Simulation summary

Task: estimate the r²SCAN result for Al₃AgCa [I4mm].
Answer: electrons per atom (filled shells, Ag 4d) 9.7, band centre from the Fermi level (filled shells, Ag 4d) -5.64 eV, electrons per atom (filled shells, Al 3p) 2.5 and band centre from the Fermi level (filled shells, Al 3p) -2.90 eV

Q: What does r2SCAN+rVV10 give for K2HgZnBr6 [R3]?
A: The electrons per atom (filled shells, Br 4p) is 5.6 and the band centre from the valence band top (filled shells, Br 4p) is -1.11 eV.

Task: estimate the r2SCAN+rVV10 result for Ba3PbI2 [C2/c].
Answer: electrons per atom (filled shells, I 5p) 5.7 and band centre from the Fermi level (filled shells, I 5p) -4.93 eV

Task: estimate the r²SCAN result for Zn₃Cu₂Ir₂ [P1̄].
Answer: electrons per atom (filled shells, Ir 5d) 8.4, band centre from the Fermi level (filled shells, Ir 5d) -2.86 eV, electrons per atom (filled shells, Cu 3d) 9.8, band centre from the Fermi level (filled shells, Cu 3d) -3.13 eV, electrons per atom (filled shells, Zn 3d) 10 and band centre from the Fermi level (filled shells, Zn 3d) -7.55 eV

Task: estimate the r2SCAN+rVV10 result for C₇H₅FeNO₅ [P2₁/c].
Answer: electrons per atom (filled shells, C 2p) 2.3, band centre from the valence band top (filled shells, C 2p) -7.06 eV, electrons per atom (filled shells, O 2p) 4.8 and band centre from the valence band top (filled shells, O 2p) -5.97 eV

Q: What does r2SCAN+U give for V₂CoF₉ [C2]?
A: The electrons per atom (filled shells, Co 3d) is 7.1, the band centre from the Fermi level (filled shells, Co 3d) is -3.04 eV, the electrons per atom (filled shells, V 3d) is 2.8, the band centre from the Fermi level (filled shells, V 3d) is -3.75 eV, the electrons per atom (filled shells, F 2p) is 5.6 and the band centre from the Fermi level (filled shells, F 2p) is -5.12 eV.

Q: What does r2SCAN+U give for VCaF₆ [P1̄]?
A: The electrons per atom (filled shells, V 3d) is 2.7, the band centre from the valence band top (filled shells, V 3d) is -4.21 eV, the electrons per atom (filled shells, F 2p) is 5.6 and the band centre from the valence band top (filled shells, F 2p) is -4.04 eV.

Task: estimate the r2SCAN+rVV10 result for Bi₃ZnBa [Pmn2₁].
Answer: electrons per atom (filled shells, Ba 5p) 6.0, band centre from the Fermi level (filled shells, Ba 5p) -14.27 eV, electrons per atom (filled shells, Zn 3d) 10, band centre from the Fermi level (filled shells, Zn 3d) -7.68 eV, electrons per atom (filled shells, Bi 6s) 1.9 and band centre from the Fermi level (filled shells, Bi 6s) -11.01 eV

Task: estimate the r²SCAN result for AuPdTiHf [P4mm].
Answer: electrons per atom (filled shells, Hf 5d) 3.0, band centre from the Fermi level (filled shells, Hf 5d) -1.90 eV, electrons per atom (filled shells, Ti 3d) 2.9, band centre from the Fermi level (filled shells, Ti 3d) -1.41 eV, electrons per atom (filled shells, Pd 4d) 9.3 and band centre from the Fermi level (filled shells, Pd 4d) -3.33 eV

Task: estimate the r²SCAN result for Ga₈Mn₄Ca [I4/mmm].
Answer: electrons per atom (filled shells, Mn 3d) 5.7, band centre from the Fermi level (filled shells, Mn 3d) -2.74 eV, electrons per atom (filled shells, Ga 4s) 1.2, band centre from the Fermi level (filled shells, Ga 4s) -6.63 eV, electrons per atom (filled shells, Ga 4p) 2.3 and band centre from the Fermi level (filled shells, Ga 4p) -3.77 eV

Task: estimate the r²SCAN result for Pd₂CaGe [Pnma].
Answer: electrons per atom (filled shells, Pd 4d) 9.4, band centre from the Fermi level (filled shells, Pd 4d) -3.11 eV, electrons per atom (filled shells, Ge 4s) 1.5, band centre from the Fermi level (filled shells, Ge 4s) -9.07 eV, electrons per atom (filled shells, Ge 4p) 3.2 and band centre from the Fermi level (filled shells, Ge 4p) -3.17 eV

Q: What does r2SCAN+U give for PuLa₂O₆ [Immm]?
A: The electrons per atom (filled shells, Pu 5f) is 4.6, the band centre from the valence band top (filled shells, Pu 5f) is -1.81 eV, the electrons per atom (filled shells, O 2p) is 4.6 and the band centre from the valence band top (filled shells, O 2p) is -2.01 eV.

Q: What does r2SCAN+rVV10 give for Ba3Au4P2 [C2/m]?
A: The electrons per atom (filled shells, Ba 5p) is 6.0, the band centre from the Fermi level (filled shells, Ba 5p) is -13.62 eV, the electrons per atom (filled shells, Au 5d) is 9.7, the band centre from the Fermi level (filled shells, Au 5d) is -4.65 eV, the electrons per atom (filled shells, P 3p) is 4.4 and the band centre from the Fermi level (filled shells, P 3p) is -2.82 eV.

Task: estimate the r²SCAN result for AuPtSr₄ [P4/mmm].
Answer: electrons per atom (filled shells, Pt 5d) 9.6, band centre from the Fermi level (filled shells, Pt 5d) -3.05 eV, electrons per atom (filled shells, Au 5d) 9.9 and band centre from the Fermi level (filled shells, Au 5d) -4.96 eV

Q: What does r²SCAN give for ZnNdSbO [P4/nmm]?
A: The electrons per atom (filled shells, Sb 5p) is 4.4, the band centre from the valence band top (filled shells, Sb 5p) is -2.78 eV, the electrons per atom (filled shells, O 2p) is 4.8 and the band centre from the valence band top (filled shells, O 2p) is -4.52 eV.

Q: What does r²SCAN give for Mo2FeNi6 [C2/m]?
A: The electrons per atom (filled shells, Mo 4d) is 5.4, the band centre from the Fermi level (filled shells, Mo 4d) is -3.29 eV, the electrons per atom (filled shells, Fe 3d) is 6.7, the band centre from the Fermi level (filled shells, Fe 3d) is -2.92 eV, the electrons per atom (filled shells, Ni 3d) is 8.8 and the band centre from the Fermi level (filled shells, Ni 3d) is -2.19 eV.

Task: estimate the r²SCAN result for TiZnSb₂O₆ [P1].
Answer: electrons per atom (filled shells, Zn 3d) 9.9, band centre from the valence band top (filled shells, Zn 3d) -4.86 eV, electrons per atom (filled shells, Ti 3d) 2.0, band centre from the valence band top (filled shells, Ti 3d) -3.59 eV, electrons per atom (filled shells, Sb 5s) 1.6 and band centre from the valence band top (filled shells, Sb 5s) -6.14 eV

Q: What does r²SCAN give for GaInPdBa [R3m]?
A: The electrons per atom (filled shells, Ba 5p) is 5.9, the band centre from the Fermi level (filled shells, Ba 5p) is -13.90 eV, the electrons per atom (filled shells, Pd 4d) is 9.4, the band centre from the Fermi level (filled shells, Pd 4d) is -3.07 eV, the electrons per atom (filled shells, In 5s) is 1.3 and the band centre from the Fermi level (filled shells, In 5s) is -5.21 eV.

Task: estimate the r²SCAN result for RhKHF₆ [P1].
Answer: electrons per atom (filled shells, K 3p) 6.0, band centre from the valence band top (filled shells, K 3p) -11.00 eV, electrons per atom (filled shells, Rh 4d) 6.7, band centre from the valence band top (filled shells, Rh 4d) -3.30 eV, electrons per atom (filled shells, H 1s) 0.3 and band centre from the valence band top (filled shells, H 1s) -8.60 eV

Task: estimate the r²SCAN result for TiTaMnRh [P4mm].
Answer: electrons per atom (filled shells, Ti 3d) 2.8, band centre from the Fermi level (filled shells, Ti 3d) -2.63 eV, electrons per atom (filled shells, Ta 5d) 3.9, band centre from the Fermi level (filled shells, Ta 5d) -3.31 eV, electrons per atom (filled shells, Mn 3d) 6.0 and band centre from the Fermi level (filled shells, Mn 3d) -2.17 eV

Q: What does r²SCAN give for half-Heusler NiLuSb [F4̄3m]?
A: The electrons per atom (filled shells, Lu 5d) is 2.4, the band centre from the valence band top (filled shells, Lu 5d) is -3.08 eV, the electrons per atom (filled shells, Lu 4f) is 14, the band centre from the valence band top (filled shells, Lu 4f) is -4.91 eV, the electrons per atom (filled shells, Ni 3d) is 8.9 and the band centre from the valence band top (filled shells, Ni 3d) is -2.06 eV.

Task: estimate the r2SCAN+rVV10 result for Y₄TeS₂ [R3̄m].
Answer: electrons per atom (filled shells, Y 4d) 2.1, band centre from the Fermi level (filled shells, Y 4d) -2.82 eV, electrons per atom (filled shells, Te 5s) 1.6, band centre from the Fermi level (filled shells, Te 5s) -12.63 eV, electrons per atom (filled shells, Te 5p) 4.6 and band centre from the Fermi level (filled shells, Te 5p) -4.23 eV

Task: estimate the r²SCAN result for Ni₂MoWP₄ [P6̄m2].
Answer: electrons per atom (filled shells, W 5d) 5.2, band centre from the Fermi level (filled shells, W 5d) -3.87 eV, electrons per atom (filled shells, Mo 4d) 5.5, band centre from the Fermi level (filled shells, Mo 4d) -3.59 eV, electrons per atom (filled shells, Ni 3d) 8.8 and band centre from the Fermi level (filled shells, Ni 3d) -3.14 eV

Task: estimate the r2SCAN+rVV10 result for CaBi [C2/m].
Answer: electrons per atom (filled shells, Bi 6s) 1.9, band centre from the Fermi level (filled shells, Bi 6s) -10.68 eV, electrons per atom (filled shells, Bi 6p) 4.3 and band centre from the Fermi level (filled shells, Bi 6p) -2.13 eV